With r²SCAN, we obtain for tetragonal magnesium nickel silicide MgNi₂Si₂ [I4/mmm] a minimum over directions of the r2SCAN phonon-limited resistivity ρ at 300 K of 14.36 μΩ·cm, a resistivity ratio of the least conductive to the most conductive direction at the r2SCAN level of 1.08, a r2SCAN electron-phonon resistivity at 77 K in the Ziman approximation of 2.24 μΩ·cm, a r2SCAN relative temperature coefficient of the electron-phonon resistivity, d(ln ρ)/dT, at 300 K of 0.379 % per K, a Drude momentum relaxation time at T = 300 K calculated with r²SCAN of 10.7 fs and an intraband plasma energy at the r2SCAN level of 5.50 eV.